## CsNO3 (cesium nitrate) [Pmmn, #59], (100) in-plane biaxial strain of +2%
DFT-r2SCAN results
remark: without LO-TO splitting
maximum zone-center phonon frequency (no LO-TO splitting): 1409 cm^-1

## La2O3 (lanthanum oxide) [R-3c, #167]
AM05 results
energy difference ΔE with respect to the P-3m1 phase: 62.96 meV/atom